- BaAg2Ge2(101) surface (space group I4/mmm): DFT (r2SCAN) work function 2.35 eV
- ZrTi2S(120) surface (space group P4_2/n): DFT (r2SCAN) work function 3.25 eV
- bcc Fe(100) surface (space group Im-3m): DFT (r2SCAN) work function 3.73 eV [measured: work function = 4.67 eV (α, single crystal, (100) face, electropolished, cleaned by argon ion bombardment and annealing)]
- Ba3Ru2O9(10-14) surface (space group R-3c): DFT (r2SCAN) work function 4.79 eV
- HfNiGe (space group Pnma), (013) surface, no spin: DFT (r2SCAN) work function 4.27 eV
- NbNi2B2(112) surface (space group Pmmn): DFT (r2SCAN) work function 4.22 eV
- Ca3YTe4(01-18) surface (space group R-3m): r2SCAN+rVV10 work function 2.80 eV
- Pt3Te8(02-21) surface (space group R-3): r2SCAN+rVV10 work function 4.79 eV
- Ca3Pd2Al9 (space group Immm), (100) surface: r2SCAN+rVV10 work function 3.96 eV
- Pd3Te4 (space group C2/m), (20-1) surface: RPBE work function 4.67 eV
- Pd20Sb7 (space group R-3), (11-23) surface: r2SCAN+rVV10 work function 4.79 eV
- 2H-NbTe2(0001) surface: r2SCAN+rVV10 work function 5.19 eV
- PtTa11N12(01-12) surface (space group R32): DFT (r2SCAN) work function 4.44 eV
- Sc3Rh2Ga9(012) surface (space group Immm): DFT (r2SCAN) work function 4.19 eV
- TaNb6Au(201) surface (space group Pm-3): DFT (r2SCAN) work function 4.19 eV
- SrGa5(11-21) surface (space group P6/mmm): r2SCAN+rVV10 work function 3.84 eV
- ThTaGe2 (space group Pnma), (103) surface: r2SCAN+rVV10 work function 3.97 eV
- ordered Sc2Te2.5S0.5(001) surface (space group C2/m): r2SCAN+rVV10 work function 5.39 eV
- TaBeZn(121) surface (space group Imma): DFT (r2SCAN) work function 4.37 eV
- Sr8Fe3N8 (space group C2/m), (201) surface: DFT (r2SCAN) work function 2.09 eV
- Hf6CN2(001) surface (space group P-31m): DFT (r2SCAN) work function 4.72 eV
- Ti3CBi (space group Pm-3m), (310) surface: r2SCAN+rVV10 work function 3.70 eV
- Ta5Nb2(107) surface (space group I4/mmm): DFT (r2SCAN) work function 4.77 eV
- Sc8Ni2Ru(201) surface (space group C2/m), ISPIN = 1: DFT (r2SCAN) work function 2.88 eV